First-principles data

Q: What does r2SCAN+rVV10 with HSE06 band edges give for R3m GeTe(11-20) on C2/m HgCdO2(010)?
A: The VBM of the film relative to the substrate is 1.96 eV and the CBM of the film relative to the substrate is 0.818 eV.

Task: estimate the r2SCAN+rVV10 with HSE06 band edges result for Fd-3m NdMg2(111) on Pn-3m Cu2O(111) (remark: this method failed a lab check: a barrier's change between two metals on one substrate; 4f levels left out).
Answer: electron Schottky barrier 0.339 eV and hole Schottky barrier 1.61 eV

Task: estimate the r2SCAN result for SnLiSe<sub>2</sub> (P-1).
Answer: magnetization M 0.0 μB per atom

Q: What does r2SCAN+rVV10 with HSE06 band edges give for InGaP<sub>2</sub>(100) [zincblende (110)] on top of OsP<sub>2</sub>(101)?
A: The VBM of the film relative to the substrate is -0.543 eV and the CBM of the film relative to the substrate is -0.140 eV.

Q: What does HSE06 + spin-orbit coupling give for an In<sub>0.0625</sub>Al<sub>0.75</sub>Ga<sub>0.1875</sub>N/InAlN (In content 6.25%) heterostructure (substrate: AlN(0001)) (remark: this method failed a lab check: barrier for holes)?
A: The VBM of the first layer relative to the second layer is 0.241 eV.

Task: estimate the r2SCAN+rVV10 result for a Pt(111)/LaGaO<sub>3</sub>(110) junction (remark: this method failed a lab check: work of separation).
Answer: separation work 1.21 J/m2

Q: What does r2SCAN+rVV10 give for a RbBr(110)/Ge(110) junction, fit 2?
A: The separation work is 0.364 J/m2, the shortest film–substrate distance is 2.63 Å and the interfacial dipole is -1.80 eV.

Q: What does r2SCAN+rVV10 with HSE06 band edges give for the 2D heterostructure HfS<sub>2</sub>/SnSb<sub>2</sub>Te<sub>4</sub> (remark: unreliable, as it has next to no gap; this method failed a lab check: barrier for holes)?
A: The VBM of the bottom layer relative to the top layer is 1.68 eV.

Task: estimate the r2SCAN+rVV10 result for a Mo<sub>2</sub>B(001)/Cu<sub>2</sub>HgGeS<sub>4</sub>(001) junction.
Answer: shortest film–substrate distance 2.37 Å and interfacial dipole 0.0262 eV

Q: What does r2SCAN+rVV10 give for a stack of two NbO<sub>2</sub>I monolayers (remark: this method failed a lab check: normal stiffness)?
A: The normal stiffness K<sub>n</sub> is 40.9 GPa/nm.

Q: What does r2SCAN+rVV10 with HSE06 band edges give for orthorhombic BiVO<sub>4</sub>(001) on top of AgAlO<sub>2</sub>(11-20)?
A: The VBM of the film relative to the substrate is -0.271 eV and the CBM of the film relative to the substrate is 0.403 eV.

Task: estimate the HSE06 with spin-orbit coupling where it matters, over all directions result for Zn<sub>4</sub>SeS<sub>3</sub> (R3m).
Answer: electron band mass 0.19 mₑ

Task: estimate the r2SCAN+rVV10 with HSE06 band edges result for Zn(0001) bonded to ZrO<sub>2</sub>(101) (tetragonal zirconia type).
Answer: electron Schottky barrier 1.41 eV

Task: estimate the HSE06 + spin-orbit coupling result for Ge/AlP0.6875Sb0.3125 on Ge(110).
Answer: VBM of the first layer relative to the second layer 0.870 eV, calculated bandgap of the first layer 0.716 eV and calculated bandgap of the second layer 1.40 eV

Task: estimate the r2SCAN+rVV10 with HSE06 band edges result for C2/m Sb2AsS2(20-1) on F-43m GaAs(110).
Answer: VBM of the film relative to the substrate 0.949 eV and CBM of the film relative to the substrate 0.250 eV

Task: estimate the r2SCAN with HSE06's edges result for double perovskite strontium yttrium tantalate (partner: Al(001), face: (1 1 -1)).
Answer: n-type Schottky barrier height with Al(001) (r2SCAN with HSE06 band edges) 1.14 eV and Schottky barrier height for holes φ<sub>Bp</sub> against aluminum (001), calculated with r2SCAN and HSE06 band-edge positions 4.35 eV